Calculated properties

Within r2SCAN, Be22Re in No. 227 is found to have a reflectance (450 nm) of 47 %, a reflectance (550 nm) of 54 %, a reflectance (633 nm) of 55 % and a reflectance (650 nm) of 56 %.